{"formula": "tetragonal AgLiSnTe4Zn", "sg": "I-4", "xc": "r2SCAN+rVV10", "atomic volume [Å³ per atom]": 31.1}
{"formula": "Ti2B2C", "sg": "R-3m", "xc": "r²SCAN", "calculated bandgap energy [eV]": 0.00}
{"formula": "tetragonal I9In4Na5", "sg": "I4/mmm", "xc": "r2SCAN+rVV10", "formation energy from the elements [eV per atom]": -1.01}
{"formula": "monoclinic Na2Se3Zr", "sg": "C2/m", "xc": "HSE", "formation energy from the elements [eV per atom]": -1.48}
{"formula": "Li2Mo6Se3S3", "sg": "P-3", "xc": "HSE", "calculated bandgap energy [eV]": 0.43}
{"formula": "orthorhombic germanium", "sg": "Cmcm", "xc": "HSE", "calculated smallest direct gap [eV]": 0.77}
{"formula": "monoclinic AgF5Sn (010)", "sg": "C2/c", "xc": "r²SCAN", "surface energy per unit area [J/m2]": 0.25}
{"formula": "tetragonal CuN16Ti32", "sg": "P-4m2", "case": "non-spin-polarized", "xc": "r²SCAN", "calculated bandgap energy [eV]": 0.00}
{"formula": "trigonal As2Hg", "sg": "P-3m1", "xc": "HSE", "calculated smallest direct gap [eV]": 1.31}
{"formula": "rhombohedral Cl4I2LaY", "sg": "R32", "case": "site: La1", "xc": "a calculation of Ce³⁺'s light (r2SCAN+U ΔSCF and a learned potential's force constants)", "linewidth of each of the two Ce(III) emission sub-bands at 300 K [meV]": 320}
{"formula": "tetragonal Al4CuGe2Na2Pt", "sg": "I4/mmm", "xc": "r²SCAN", "atomic volume [Å³ per atom]": 17.9}
{"formula": "HgZn3Te4", "sg": "Pm", "xc": "HSE", "calculated smallest direct gap [eV]": 1.49, "calculated electronic band gap Eg with SOC included [eV]": 1.23}
{"formula": "monoclinic CsGaSe3", "sg": "P21/c", "xc": "r2SCAN+rVV10", "crystallographic density Dx [g/cm^3]": 4.61, "energy above the convex hull of competing phases [meV/atom]": 5, "cohesive energy (E_coh) [eV per atom]": 3.32}
{"formula": "half-Heusler hafnium nickel tin", "sg": "F-43m", "xc": "r2SCANh", "formation energy from the elements [eV per atom]": -0.72}
{"formula": "monoclinic FGa2H2NO8Sr6", "sg": "C2", "xc": "r²SCAN", "bulk modulus K [GPa]": 80}
{"formula": "GaAl2Sb3", "sg": "Imm2", "xc": "r2SCAN+rVV10", "formation energy from the elements [eV per atom]": -0.23}
{"formula": "RbLaZnTe3", "sg": "C2/m", "xc": "r²SCAN", "crystallographic density Dx [g/cm^3]": 4.93, "cohesive energy (E_coh) [eV per atom]": 3.51}
{"formula": "rhombohedral samarium aluminate", "sg": "R-3c", "xc": "r²SCAN", "remark": "4f moments left out", "net magnetization [Bohr magnetons per atom]": 0.00}
{"formula": "Mo2Tc2C3", "sg": "P63/mmc", "case": "(20-27) surface", "xc": "r²SCAN", "surface energy per unit area [J/m2]": 3.40}
{"formula": "monoclinic AlAsCdGaS2SbZn", "sg": "P21", "xc": "r²SCAN", "atomic volume [Å³ per atom]": 24.0}
{"formula": "monoclinic Ba16NO39ReW7 (20-1)", "sg": "Cm", "xc": "r²SCAN", "surface energy per unit area [J/m2]": 0.50}
{"formula": "tetragonal N3Na3O", "sg": "P4/mbm", "xc": "r2SCAN+rVV10", "formation energy from the elements [eV per atom]": -0.65}
{"formula": "hexagonal CsScTe2", "sg": "P63/mmc", "xc": "HSE", "calculated bandgap energy [eV]": 1.57}
{"formula": "triclinic Na4Ni7O16", "sg": "P-1", "xc": "r2SCAN+U", "formation energy from the elements [eV per atom]": -1.04}
{"formula": "triclinic AsBr2La8SbSc8Se20 (01-1)", "sg": "P1", "xc": "r²SCAN", "surface energy per unit area [J/m2]": 0.56}
{"formula": "monoclinic F12KrNb2", "sg": "C2/m", "xc": "r2SCAN+rVV10", "formation energy from the elements [eV per atom]": -2.69}
{"formula": "PbSn6GeTe8", "sg": "Fm-3m", "xc": "r2SCAN+rVV10", "bulk modulus K [GPa]": 47}
{"formula": "Sr5BiP2F", "sg": "I4/mcm", "xc": "r²SCAN", "atomic volume [Å³ per atom]": 29.2}
{"formula": "orthorhombic actinium sulfide", "sg": "Pnma", "xc": "HSE", "calculated bandgap energy [eV]": 2.12}
{"formula": "hexagonal tungsten carbide", "sg": "P63/mmc", "case": "non-spin-polarized", "xc": "r²SCAN", "crystallographic density Dx [g/cm^3]": 15.90, "cohesive energy (E_coh) [eV per atom]": 7.73, "density of states at the Fermi level [per eV per atom]": 0.217, "experimental value": "WC (P-6m2): density 15.8 g/cm³ (297 K, approximate), cohesive energy 376 kcal/mol, or 8.15 eV per atom"}
{"formula": "tetragonal Mn15O16", "sg": "I41/amd", "xc": "r2SCAN+U", "bulk modulus K [GPa]": 150}
{"formula": "monoclinic Ag3Al2Au6MgO6 (001)", "sg": "Cm", "case": "sites: 2", "xc": "RPA, on RPBE's structures", "CO adsorption energy (RPA) [eV]": -1.24}